Simulation summary

LDA gives GeHf3O8 (C2) (applied [001]–[010] shear of +3.38%) (remark: doubtful: it includes the strain energy of another functional's geometry) an E(ε) − E(0) of 2.098 meV per atom.